Simulation summary

With HSE06 on r²SCAN+rVV10 geometries, we obtain for polar orthorhombic (Pca21) ZrO2 with Ba on 3.12% of the cation sites and W on 3.12% of the cation sites (stress-free, one quasi-random Zr30BaWO64 cell, uniform polarization reversal with oxygen crossing the cation planes, through Pbcm) a calculated band gap (at the transition state) of 3.67 eV.

Calculations on GdScO3 perovskite (P21/c film in (111) orientation, strained 0% along both in-plane directions) with DD-PBE0 on r²SCAN+rVV10 geometries (remark: not checked against measurements; functionals give different space groups; 4f levels left out) yield a calculated band gap of 6.43 eV.

Calculations on zinc blende AlN with P on 4.17% of the anion sites (stress-free, Al48P2N46 cell) with r2SCAN (remark: the same calculation in HSE06 missed its lab check) yield a calculated band gap (counting any defect levels) of 2.76 eV.

With HSE06 on r²SCAN+rVV10 geometries, we obtain for (Al,Ta)-codoped HfO2 in the non-polar Pbcn phase, with Al on 6.25% and Ta on 6.25% of cation sites (coherent with the (001) plane of the polar phase at -2% biaxial strain, in its own most stable orientation, one SQS supercell (Hf28Al2Ta2O64)) (remark: not checked against measurements) a calculated band gap (counting any defect levels) of 5.77 eV.

With HSE06 on r²SCAN+rVV10 geometries, we obtain for vacancy-compensated Y-doped Pca2₁ HfO2, Y on 12.5% of cation sites and vacancies on 3.12% of O sites (coherent with the (001) plane of the polar phase at +2% biaxial strain, in its own most stable orientation, one SQS supercell (Hf28Y4O62)) (remark: not checked against measurements) a calculated band gap (counting any defect levels) of 5.41 eV.

Calculations on polar orthorhombic (Pca21) HfO2 with Sc on 6.25% of the cation sites and H on 3.12% of the anion sites (0 GPa, Hf30Sc2O62H2 quasirandom supercell, single configuration) with PBEsol (remark: not checked against measurements) yield a calculated band gap (counting any defect levels) of 4.23 eV.

Calculations on polar Pca2₁ Hf0.5Zr0.5O2 with cation-site fractions of 3.12% Sr and 6.25% Ta (stress-free boundary conditions, one quasirandom Zr15Hf14Ta2SrO64 simulation cell, whole-cell polarization switching that swaps polar and spacer layers) with HSE06 on r²SCAN+rVV10 geometries yield a calculated band gap (at the transition state) of 5.55 eV.

Calculations on the α-PbO2 phase of TiO2 with 1 Y substituting for Ti and 1 Cl for O per 16-formula-unit cell (lowest in energy of the arrangements tried, cell shape and volume relaxed, space group P1) with HSE06 on r²SCAN+rVV10 geometries (remark: not checked against measurements; the α-PbO2-type cell is partly reconstructed; the α-PbO2-type cell's phonons weren't tested) yield a calculated band gap of 4.24 eV.